DFT results

HSE06 run on monoclinic hafnium dioxide, Hg_Hf defect, net spin moment: 1 μB for charge -1, 0 μB for charge -2 (remark: the host also self-traps holes; such values missed their lab check) finished: emission width at 0 K (hole capture at charge -2) = 0.41 eV
PBEsol on r2SCAN+rVV10 geometries run on free-standing (001) slab of polar orthorhombic (Pca21) ZrO2 with 8 cation layers, c as the polar axis, uptake of 2 H2O per surface plus transfer of 1 H⁺ from the positive to the negative surface, cell area 27 Å² (remark: not checked against measurements; rough, as the bare film leaves this phase) finished: energy change from the bare film (per cell, taking up H2O, negative if favorable) = -5.861 eV
optB88-vdW//rev-vdW-DF2 run on Al3Ni2 (P-3m1), (11-20) facet, axes: 4.0 × 4.0 × 4.9 Å (remark: not checked against measurements) finished: work function = 4.9 eV
CCSD(T)//ωB97X-D3(BJ) run on gas-phase dissociative electron attachment e⁻ + SeH(OMe) → SeH + OCH3⁻ (remark: not checked against measurements) finished: thermochemical threshold energy at 0 K = 0.64 eV
CCSD(T)//ωB97X-D3(BJ) run on gaseous InMe2(vinyl), name: dimethyl(vinyl)indium (remark: not checked against measurements) finished: vertical ionization energy = 9.14 eV, adiabatic ionization energy = 8.18 eV, adiabatic electron affinity = 0.37 eV, anion vertical detachment energy = 1.08 eV
transition-state theory on HSE06-D3(BJ)//r2SCAN+rVV10 run on α-cristobalite SiO2(101) with 4.9 single silanols per nm², etch step (*O)3Si(OCH3) + HF(g) → (*O)3SiF + CH3OH(g) (HF replacing OCH3), 1.63 nm² cell (remark: r2SCAN+rVV10 missed its lab check on barriers) finished: log10 of the rate of crossing the barrier in s⁻¹ (from the gas at 1 Torr, per free site, 250 °C) = -3.9, log10 of the rate of crossing the barrier in s⁻¹ (from the gas at 1 Torr, per free site, 600 °C) = -1.5, log10 of the rate constant of crossing the barrier in s⁻¹ (from the adsorbed state, 25 °C) = -9.1, log10 of the rate constant of crossing the barrier in s⁻¹ (from the adsorbed state, 250 °C) = 0.1, log10 of the rate constant of crossing the barrier in s⁻¹ (from the adsorbed state, 600 °C) = 5.0
RPBE//r2SCAN+rVV10 run on initially bare diamond(100), with symmetric dimers (2×1), after adsorbing 23.7 H per nm², reaction 1/2 H2(g) → H(surface), 1.01 nm² cell (remark: r2SCAN+rVV10 missed its lab check on metals; a rebuilt layer, which a real surface needn't reach; r2SCAN+rVV10's magnetism here may be an artefact) finished: mean reaction energy (from zero up to this coverage) = -1.15 eV, mean reaction energy (from 19.8 per nm² up to this coverage) = -0.11 eV
ωB97X-D3(BJ) run on gaseous IrF2Cl2⁻, triplet, anion of: dichlorodifluoroiridium finished: Hirshfeld charge on the Ir atom = 0.23 e, Hirshfeld charge on each F atom = -0.26 e, Hirshfeld charge on each Cl atom = -0.36 e, Hirshfeld spin population on the Ir atom = 1.56, Hirshfeld spin population on each F atom = 0.17, Hirshfeld spin population on each Cl atom = 0.05
ωB97M-V/SMD//B3LYP-D4 with no outer waters run on aqueous conversion of [Fe(C6H5O7)(H2O)3]⁻ (octahedral, quintet, ligand bound by 1 alcohol OH and 2 carboxyl O, protonated at coordinated alcohol O) to [Fe(C6H5O7)(H2O)4]⁻ (octahedral, quintet, ligand bound by 2 carboxyl O, protonated at alcohol O), balanced by liquid water; ligand, in any protonation state: citrate (remark: not checked against measurements) finished: standard Gibbs energy change at 25 °C = 39.3 kJ/mol
TASK run on O vacancy with added N near the amorphous HfO2/amorphous In3GaZn2O8 interface, depth in a-HfO2 = 0.1 Å, relative to interface 1 (remark: one site in one model; the same calculation in HSE06 missed its lab check) finished: transition level above valence band of amorphous In3GaZn2O8 (+1/-1) = 0.87 eV
ωB97M-V//ωB97X-D3(BJ) run on gas-phase dissociative ionization e⁻ + NEt3 → CH3CHN(CH2CH3)2 + H⁺ + 2 e⁻, parent molecule: triethylamine finished: thermochemical threshold energy at 0 K = 17.23 eV
DD-PBE0 + transition-state theory with r2SCAN prefactors run on O-vacancy defect in amorphous Ga2O3, N = 180 atoms, sample 7 (remark: a learned potential made the glass; not checked against measurements; corrected for the glass's own relaxation) finished: log10 of the defect's diffusivity in cm²/s (at 100 °C, Fermi level at the conduction band minimum, with trapping at charge 0) = -43.0, log10 of the defect's diffusivity in cm²/s (at 200 °C, Fermi level at the conduction band minimum, with trapping at charge 0) = -33.9, log10 of the defect's diffusivity in cm²/s (at 300 °C, Fermi level at the conduction band minimum, with trapping at charge 0) = -28.0, log10 of the defect's diffusivity in cm²/s (at 400 °C, Fermi level at the conduction band minimum, with trapping at charge 0) = -23.9
ωB97X-D3(BJ) run on gaseous ZnEt(NiPr2), name: (diisopropylamido)(ethyl)zinc finished: Hirshfeld charge on the Zn atom = 0.47 e, Hirshfeld charge on the ethyl ligand = -0.23 e, Hirshfeld charge on the diisopropylamido ligand = -0.24 e
r2SCAN+rVV10 run on a bilayer of α-In2Se3-type Ga2S3 (fourfold side down) midway between AbBcA BcCaB and AbBcA CaAbC stacking, sites lettered from the bottom, anions in capitals (remark: not checked against measurements) finished: energy relative to AbBcA BcCaB stacking = 14.92 meV per unit cell, interlayer spacing between the facing atomic planes = 3.285 Å, electrostatic potential step (vacuum above minus below) = -3152.2 mV
r2SCAN+rVV10 run on monoclinic (P21/c) ZrO2 with Zn on 3.12% of the cation sites and compensating vacancies on 1.56% of the O sites, clamped to the polar phase's (111) plane at +2% biaxial strain, in its own lowest orientation, one quasi-random Zr31ZnO63 cell finished: effective coordination number of Zn = 5.6, mean bond length of Zn = 2.124 Å, effective coordination number of Zr = 6.6, mean bond length of Zr = 2.138 Å, effective coordination number of O = 3.4, mean bond length of O = 2.135 Å
HISS run on zinc-blende Si0.5Ge0.5, B_i defect, ordered-alloy cell, spin magnetization 0 μB with defect charge +1 and 1 μB with defect charge 0, defect charge +1 taken in a metastable atomic arrangement (remark: one charge is never the lowest (negative U)) finished: mass-weighted displacement ΔQ between the charge states (+1/0) = 3.01 amu^½ Å, largest displacement of an atom between the charge states (+1/0) = 0.33 Å
optB88-vdW//rev-vdW-DF2 run on the reaction CH2NC(CH3)NC* + O* → CHNC(CH3)NC* + OH* on Ru(10-15) (remark: not checked against measurements) finished: reaction energy (each species adsorbed separately) = 0.31 eV
r2SCAN-D4//PBE0-D3(BJ) run on gas-phase reaction AlMe2Cl(OMe2) → AlMe2Cl + Me2O (remark: this method missed its lab check) finished: bond dissociation enthalpy at 298 K = 99.6 kJ/mol
RPBE-D3//r2SCAN+rVV10 run on atomic O adsorbed on fluorinated bixbyite In2O3(111), with 3.4 bridging F per nm², adsorbate density 0.56 nm^-2 (remark: not checked against measurements; a bond of the surface opens) finished: adsorption energy (negative if bound) = -1.85 eV, adsorption energy (against half a free O2 molecule) = 1.04 eV
r2SCAN+rVV10 run on clean GaAs(110) surface, reaction Te (adatom) + As (top layer) → Te (top layer) + As (adatom) (an adatom's exchange into the top layer), surface cell area 1.35 nm² (remark: not checked against measurements; a spin crossing wasn't calculated; its electronic state is in doubt) finished: activation barrier = 0.96 eV, reverse barrier = 0.84 eV
PBEsol + Landauer transport run on S occupying Al sites at a symmetric tilt boundary in CsCl-type NiAl (Σ = 5, boundary plane (210), tilt axis [001]), 5.45 at/nm² of solute (remark: the same calculation in r2SCAN missed its lab check on pure metals' clean boundaries; may not be converged) finished: specific resistance added to the clean boundary's = 0.151 fΩ m², specific resistance = 0.934 fΩ m², mean electron reflection probability = 48.8 %, Landauer conductance per area = 0.5231 ×10¹⁵ S/m²
scalar-relativistic LDA run on pair of neutral Fe and Au atoms in vacuum, spin-polarized (unrestricted), lowest state found (remark: unlike r2SCAN's) finished: net number of unpaired spins (0.6 Å apart) = 1, net number of unpaired spins (1.5 Å apart) = 3, net number of unpaired spins (1.6 Å apart) = 3
r²SCAN run on amorphous In-Ga-Zn oxide (In:Ga:Zn = 1:1:2), In atom (neighbours O at 2.07, 2.14, 2.18, 2.22, 2.31 and 2.32 Å; nearest metal Zn at 2.99 Å; 4.77 Å from the defect) at an O vacancy holding one H (charge 0; as H on metal; the missing O was bonded to 2 In and 2 Zn; nearest metals In at 1.9 Å, Zn at 2.0 Å, Zn at 2.2 Å, In at 2.7 Å and Zn at 3.5 Å) (remark: a learned potential made the glass; this form is never the stable one in HSE06) finished: net s spin on the atom (in its PAW sphere) = 0.002 electrons, net p spin on the atom (in its PAW sphere) = 0.000 electrons, net d spin on the atom (in its PAW sphere) = 0.000 electrons
LAK on r2SCAN geometries run on amorphous InGaZnO_x (In/Ga/Zn molar ratio 1/2/1), O atom (bonded to 3 Ga; 2.67 Å from the defect) at an O vacancy holding two H (charge +2; as one H on metal and a hydroxyl; the missing O was bonded to 1 In, 2 Ga and 1 Zn; nearest metals Zn at 1.8 Å, In at 2.0 Å, Ga at 2.4 Å, Ga at 2.8 Å and Ga at 3.2 Å) (remark: such values missed their lab check; a learned potential made the glass; includes a lasting rearrangement of the glass) finished: quadrupole coupling C_Q of ¹⁷O = 4.72 MHz